Simulation summary

Compound & Space group & Case & Method & Remark & Ga 2p core-level shift (CLS) referenced to the ideal bulk crystal [eV] & Ga 2p BE shift due to initial-state effects, relative to the perfect lattice [eV] & Final-state term of the Ga 2p CLS (referenced to the defect-free bulk) [eV] \\
\hline
IGZO (InGaZnO₄) & P2/m, #10 & Li-on-Zn substitution adjacent to a Ga antisite on the Zn site, Ga and Zn ordered in rows, charge 0, atom: Ga with 5 O at 1.88 to 2.13 Å, part of the defect & r²SCAN ΔSCF & such values missed their lab check, which had only other elements & 0.20 & 0.18 & 0.02 \\